crystal; symmetry; functional; remark; energy of formation [eV per atom]
Mg2Pb3S3Se2; Imm2; r2SCAN+D3(BJ); doubtful: it includes the strain energy of another functional's geometry; -1.01
TiMnSe4 (titanium manganese selenide); C2/m; GGA-PBEsol; doubtful: it includes the strain energy of another functional's geometry; -0.79
Mg2SnZn2Te5 (magnesium tin zinc telluride); I-4m2; HSE; -; -0.61
ordered Ta0.25Nb0.75As; Cm; WC; doubtful: it includes the strain energy of another functional's geometry; -0.70
intermetallic Pt2Au; Fd-3m; r²SCAN; -; 0.20
Sn2S2SeTe; P21/m; PET-OMat-S (machine-learned potential); doubtful: it relaxed to a cell whose proportions differ from the given one's by over 8%; -0.29
Cd3Zn2S2Te3; Imm2; PBEsol+SOC; -; -0.47
CdSn2S3 (cadmium tin sulfide); Cmcm; rev-vdW-DF2; -; -0.57